Calculated properties

gaseous GaMe2(OEt) (name: ethoxodimethylgallium) was studied in B2GP-PLYP-D3(BJ)//ωB97X-D3(BJ) (remark: not checked against measurements), where its vertical IP equals 9.69 eV and its first adiabatic ionization energy equals 8.78 eV.
Within HSE06, interstitial F next to interstitial H in monoclinic HfO2 in P21/c (net spin 0 μB at charge 0 and 1 μB at charge -1) (remark: one charge is never the lowest (negative U); such values missed their lab check) is found to have an energy released on relaxing charge state 0 from the equilibrium geometry of charge state -1 to its own of 0.97 eV, a SHR in charge state 0, from the geometry of charge state -1 of 25, an accepting-mode phonon energy ħΩ for charge state 0, along the 0/-1 configuration coordinate of 32 meV and an accepting-mode phonon energy ħΩ for charge state -1, along the 0/-1 configuration coordinate of 28 meV.
Within ωB97M-V/C-PCM//B3LYP-D4, the breaking of the silicon–silicon bond in Si(GeH3)2(OH)-SiH3 (a molecular model of SiGe) by the F⁻ ion in water (3 added explicit waters, c(etchant) = 1 mol/L, along the associative path) (remark: this method missed its lab check) is found to have a largest free energy barrier at 25 °C measured from the reactants or any preceding minimum of 61.3 kJ mol⁻¹ and a common logarithm of the transition-state theory (TST) rate per bond per second in 1 molar etchant at 25 °C of 2.1.
A Hf atom (bonded to 7 O at 2.03 to 2.82 Å; 3.0 Å from the defect's centre; 2.8 Å into the amorphous HfO2 from the electrode's outer plane) at F on N's site (in the electrode's outer plane) in a stack of TiN(001)/a-HfO2/TiN(001) MIM structure with 5.2 added oxygen atoms per nm² was studied in r²SCAN ΔSCF (remark: atoms' shifts narrowly missed their lab check; one small model of the interface; the stack has a lower, rebuilt form; includes a wider rearrangement of the stack; atoms move off their sites; a final state screened by an electron from the metal, up to 1 eV under the poorly screened one; the oxide's binding energies are probably too high), where its shift in Hf 4f core-electron binding energy (CEBE) on going from HfF4 gas (vacuum-level zero) to the solid (Fermi-level zero) equals -8.49 eV.
Within HSE06 on r²SCAN+rVV10 geometries, H dopant on the O site at the 180° (010) domain wall in orthorhombic Pca2_1 HfO2 (DW type: tetragonal pattern conserved with no polar-layer offset, charge: +1, defect position in nonpolar parent cell: (0.25, 0.75, 0.25), site: 3-fold O, DW area per defect: 53 Å², DW motion: O stays in its cation tetrahedron) (remark: not checked against measurements; uncorrected for its images' field, which can attract the wall) is found to have an activation energy for the domain wall to step through the defect (easier direction) of 0.136 eV, a migration barrier for the domain-wall step through the defect, harder direction of 0.136 eV, an overall energy barrier for the domain wall to pass the defect, easier direction of 0.300 eV and an overall energy barrier for the domain wall to pass the defect, harder direction of 0.306 eV.
Within B2GP-PLYP-D3(BJ)//ωB97X-D3(BJ), dissociative electron attachment to gas-phase HfF3(NH3) yielding F⁻ and HfF2(NH3) (remark: not checked against measurements; the spin-orbit correction may lower a closed shell slightly too much) is found to have a thermodynamic threshold energy at 0 K of 3.34 eV.
the gas-phase reaction Mn(triaz)2 → Mn(triaz) + triaz (triaz: 1,3-diisopropyltriazenido) was studied in a collision-limit estimate on PBE0-D3(BJ) (remark: not checked against measurements), where its common logarithm of an upper bound on the high-pressure-limit rate constant in s⁻¹ at 200 °C equals -19.9, its common logarithm of an upper bound on the high-pressure-limit rate constant in s⁻¹ at 300 °C equals -12.8 and its common logarithm of an upper bound on the high-pressure-limit rate constant in s⁻¹ at 400 °C equals -7.8.
Within r²SCAN+rVV10, the band of the Mo-F stretch of F bonded to Mo (mixed with the bend of OH bonded to two Al; the lower in wavenumber of 2 such; one mode per cell) at the reacting site before the step O-H* + O-MoF5* → (O)2MoF4* + HF (earlier: MoF6 binds at O-H and loses F as HF) on hydroxylated α-Al2O3(0001), with 15.3 bridging OH per nm² (1.4 nm² cell) (remark: not checked against measurements; less sure, as it couples to atoms that were held) is found to have an infrared intensity I⊥ (per cell, field perpendicular to the surface plane) of 8.4 km/mol.
gaseous CH2Br2 (name: dibromomethane) was studied in binary-encounter-Bethe (BEB) theory on Hartree-Fock orbitals with an ωB97M-V threshold (remark: not checked against measurements), where its total electron impact ionisation cross-section at 12 eV equals 0.438 Å², its total electron impact ionisation cross-section at 15 eV equals 2.01 Å², its total electron impact ionisation cross-section at 20 eV equals 4.58 Å², its total electron impact ionisation cross-section at 30 eV equals 7.81 Å², its total electron impact ionisation cross-section at 50 eV equals 10.2 Å² and its total electron impact ionisation cross-section at 70 eV equals 10.4 Å².
the loss of one H atom from adsorbed RhH(PF3) to the Al/Rh-terminated RhAl(110) surface, leaving Rh(PF3)* and H* was studied in RPBE//rev-vdW-DF2, where its Ea from the adsorbed reactant equals 0.25 eV.
Within HSE06 on r²SCAN geometries, an H atom (neighbours Ga at 1.71 Å (which has 4 O), In at 1.97 Å (5 O); nearest O at 2.42 and 2.52 Å) at an O vacancy holding one H (charge +1; as H on metal; the missing O was bonded to 2 In and 2 Ga; nearest metals Ga at 1.8 Å, In at 2.1 Å, Ga at 2.3 Å, In at 2.5 Å and In at 3.6 Å) in amorphous InGaZnO4 (cooled at 270 K/ps) (remark: such values missed their lab check, which had only other elements; a learned potential made the glass) is found to have an electric quadrupole coupling constant C_Q of the ²H nucleus of 0.076 MHz and an asymmetry ηQ of the quadrupole coupling tensor of 0.04.
Within r²SCAN ΔSCF on r²SCAN+rVV10 geometries, a W atom (in C5O5W; bonded to 5 C, and to 3 Ru of the surface) of reacted W(CO)6 (split into C5O5W (on Ru) and CO (on Ru)) on clean Ru(0001) surface (0.99 nm⁻² coverage) (remark: its lab check passed, but had no case like this; its calibration, in a metal, may not carry over; other products may be lower; less sure for a transition metal in a compound) is found to have a binding energy of the W 4f7/2 photoemission line (zero at the Fermi level, calibrated using one measured line) of 31.07 eV.
Within r2SCAN, the O-site N dopant in a-In2O3 (at an O site with original In–O bond lengths of 2.04, 2.05 and 2.10 Å) (remark: a learned potential made the glass; not checked against measurements, and a related check on crystals missed; one site in one model; may include the glass's own relaxation) is found to have a (+/-) CTL above the VBM of 1.29 eV.
Within ωB97M-V//r²SCAN+rVV10, the reaction Si-H* + Ru(PhEt)(Et-chd) → Si-Ru(Et-chd)(PhEt·H)* (Ru(PhEt)(Et-chd) = (1-ethyl-1,4-cyclohexadiene)(ethylbenzene)ruthenium) on H-terminated Si(100)-(2×1), one H per surface dimer atom (lateral cell area: 1.18 nm²) (remark: r2SCAN+rVV10 missed its lab check on barriers; a higher saddle may lie on the way; a lower path may exist; crowded by its periodic images) is found to have a transition-state level, with the zero of energy at the separated reactants of 0.38 eV.
An O atom (neighbours Ga at 1.86 Å (which has 5 O), Zn at 1.91 Å (4 O), Zn at 1.94 Å (4 O); 2.46 Å from the defect) at interstitial H (charge 0; as H on metal; nearest metals Zn at 1.8 Å, Zn at 1.8 Å, Zn at 2.0 Å, Zn at 2.6 Å and Ga at 2.8 Å) in amorphous Ga-Zn-O with Ga:Zn = 1:2 was studied in HSE06 on r²SCAN geometries (remark: a learned potential made the glass; the structure isn't a minimum in HSE06; this form is never the stable one in HSE06), where its s-orbital spin population in the atom's PAW sphere equals 0.002 electrons and its p component of the local spin magnetization in the PAW sphere equals 0.074 electrons.
dissociative electron attachment to gas-phase WHF3 yielding F⁻ and WHF2 was studied in B2GP-PLYP-D3(BJ)//ωB97X-D3(BJ) (remark: not checked against measurements; a ground state's spin is unsure), where its thermodynamic threshold energy at 0 K equals 2.23 eV.